[r2SCAN on r2SCAN+rVV10 geometries] amorphous Al2O3 with 7.2 OH per nm², O atom (bonded to O and Al of the surface; accepting an H bond from O) of adsorbed atomic O, coverage 0.90 per nm² (remark: one small patch, and a learned potential made the glass; the surface is metastable, as it has a lower form; at best metastable, as a reacted form is lower; a bond of the surface opens; less sure, as electrons probably drifted into a level that the hole pulls down): Bader charge on O in the core-hole state, including the charge of the hole = -0.43 e, screening electrons gained by the adsorbate with the core hole (Bader count, which overstates charge transfer) = 0.68
[r2SCAN on r2SCAN+rVV10 geometries] hydroxylated monoclinic HfO2(-111) surface (2.3 terminal OH/nm², 2.3 bridging OH/nm²), O atom (in CH3O3S; bonded to S) of reacted MeSO3H (split into CH3O3S (on Hf) and H (on O)), adsorbed at an areal density of 0.76/nm² (remark: other products may be lower): Bader charge on O in the ground state = -1.35 e, Bader charge on O in the core-hole state, including the charge of the hole = -0.74 e, screening electrons gained by the adsorbate with the core hole (Bader count, which overstates charge transfer) = 0.14
[r2SCAN on r2SCAN+rVV10 geometries] (101) face of alpha-cristobalite SiO2 with 2.4 O-bound trimethylsilyl groups and 2.4 OH groups per square nanometre, O atom (in a molecule with no bond to the surface; bonded to H and C; accepting an H bond from O, donating an H bond to O) of intact adsorbed MeOH, adsorbed at an areal density of 0.61/nm² (remark: one of several forms of this termination): Bader charge on O in the ground state = -1.22 e, Bader charge on O in the core-hole state, including the charge of the hole = -0.74 e, screening electrons gained by the adsorbate with the core hole (Bader count, which overstates charge transfer) = 0.13
[r2SCAN on r2SCAN+rVV10 geometries] OH-terminated amorphous InGaZnO4 (6.9 OH nm⁻²), surface O atom (bonded to Ga, and to W of the adsorbate; 0.6 Å below the adsorbate-free surface's top heavy atom) beside the adsorbed product of the step O-WF5* + H2O → O-WF4(OH)* + HF (earlier: WF6 binds at O-H and loses F as HF), adsorbed at an areal density of 0.86/nm² (remark: one small patch, and a learned potential made the glass; the surface is metastable, as it has a lower form; the product may have lower forms): Bader charge on O in the ground state = -1.06 e, Bader charge on O in the core-hole state, including the charge of the hole = -0.68 e